{"formula": "third transition state (TS3) in the mechanism by which H3PO4 breaks the Ta–O bond of TaO(OH)2-OTaO(OH)2 (a cluster representing Ta2O5) in water", "case": "2 further explicit waters, etchant at 1 mol/L, a path on which the metal first binds the new group; at this point: Ta-O breaks", "xc": "ωB97M-V/SMD//B3LYP-D4", "Ta-O Wiberg bond order (bond to the leaving group)": 0.05, "charge of the central Ta in Knizia's intrinsic atomic orbital scheme [e]": 1.94, "IAO partial charge of the leaving oxygen atom [e]": -0.74}
{"formula": "Int2 (TaO(OH)2-OTaO(OH)2 + H3PO4, Ta–O cleavage, Ta2O5 cluster model, aq.)", "case": "no further explicit waters, etchant at 1 mol/L, a path on which the metal first binds the new group; at this point: with the bond whole and a new group other than water on the metal", "xc": "ωB97M-V/SMD//B3LYP-D4", "Ta-O Wiberg bond order (bond to the leaving group)": 0.95, "charge of the central Ta in Knizia's intrinsic atomic orbital scheme [e]": 2.00, "IAO partial charge of the leaving oxygen atom [e]": -0.76}
{"formula": "the first transition state in the aqueous cleavage of the Ta-O bond of TaO(OH)2-OTaO(OH)2 (a cluster model of Ta2O5) by HF", "case": "2 further explicit waters, etchant at 1 mol/L, a path on which the metal first binds the new group; at this point: Ta-F forms and H transfer", "xc": "ωB97M-V/SMD//B3LYP-D4", "Ta-O Wiberg bond order (bond to the leaving group)": 0.90, "charge of the central Ta in Knizia's intrinsic atomic orbital scheme [e]": 1.99, "IAO partial charge of the leaving oxygen atom [e]": -0.82, "WBI(Ta–F, forming)": 0.10}
{"formula": "first intermediate in H3PO4-induced Ta–O bond rupture in water for a TaO(OH)2–OTaO(OH)2 cluster representing Ta2O5", "case": "6 further explicit waters, etchant at 1 mol/L, a path on which the metal first binds the new group; at this point: with the bond whole and a new group other than water on the metal", "xc": "ωB97M-V/SMD//B3LYP-D4", "Ta-O Wiberg bond order (bond to the leaving group)": 0.68, "charge of the central Ta in Knizia's intrinsic atomic orbital scheme [e]": 1.99, "IAO partial charge of the leaving oxygen atom [e]": -0.79}
{"formula": "third transition state (TS3) on the pathway in which HF2⁻ attacks TaO(OH)2-OTaO(OH)2 (a cluster representing Ta2O5) in water and cleaves its Ta–O bond", "case": "1 further explicit water, etchant at 1 mol/L, a path on which the metal first binds the new group; at this point: Ta-O breaks", "xc": "ωB97M-V/SMD//B3LYP-D4", "Ta-O Wiberg bond order (bond to the leaving group)": 0.04, "charge of the central Ta in Knizia's intrinsic atomic orbital scheme [e]": 2.00, "IAO partial charge of the leaving oxygen atom [e]": -0.81}